First-principles data

We ran GAM on In$_{2}$Sn$_{5}$(100) surface (space group #71) (thickness t = 8.5 Å) and found that its electron work function is 3.8 eV. We ran hybrid DFT (HSE06) on a neutral V$_{Ga}$ center (site 2 of 4) in Ga$_{4}$AlAsSb$_{4}$ (space group #8) (relative to the pure elements, supercell of 30 atoms) (remark: doubtful: it includes the strain energy of another functional's geometry) and found that its ΔE$_{f}$ is 3.3 eV. We ran SevenNet-0 (machine-learned potential) on Ce$_{2}$U$_{2}$B$_{3}$C$_{5}$ (space group #25) and found that its bulk elastic modulus is 147 GPa. We ran r2SCAN+SOC on a Bi$_{Sc}$ center (next to 3 Si and 3 Te) in Sc$_{8}$Si$_{3}$Te$_{4}$Se (space group #166) (1 out of 16) (remark: doubtful: it includes the strain energy of another functional's geometry) and found that its substitution energy is 3.1 eV. We ran LDA+U on an In$_{Fe}$ center (site 1 of 2) in Rb$_{4}$K$_{2}$Fe$_{2}$O$_{5}$ (space group #8) (1 out of 4) and found that its total magnetic moment per cell is 5 μB and its largest on-site spin moment is 3.858 μB. We ran hybrid DFT (HSE06) on a Zr$_{Ta}$ center (13-fold site) in Ta$_{3}$Mn (space group #123) (1 out of 24) (remark: doubtful: it includes the strain energy of another functional's geometry) and found that its substitution energy is 0.6 eV. When Ba4AgGe (space group C2/c) is calculated with r2SCAN+SOC, the average DOS within approximately ±0.4 eV of the Fermi level is 0.870 states/eV per atom. When TiNiCuAl (space group F-43m) is calculated with EAM (force field), the volume is 14 Å³ per atom. We ran r2SCAN+D3(BJ)-ATM on a neutral In$_{Se}$ center (next to 3 In) in InGaSSe (space group #160) (relative to the pure elements, supercell of 32 atoms) (remark: doubtful: it includes the strain energy of another functional's geometry) and found that its ΔE$_{f}$ is 3.0 eV. We ran HSE06+D3(BJ) on a 2D form of HfZr$_{2}$S$_{3}$Te$_{3}$ (space group #1) (1-layer) and found that its computed E$_{g}$ is 0.4 eV. When a Ru$_{Si}$ center in D03 Fe$_{3}$Si (1 out of 8) is calculated with r2SCAN+rVV10, the substitution energy is 1.4 eV. When Ce substituting for Zr in rock-salt ZrN (space group Fm-3m) (1 in 16) is calculated with hybrid DFT (HSE06), the substitution energy is 0.7 eV.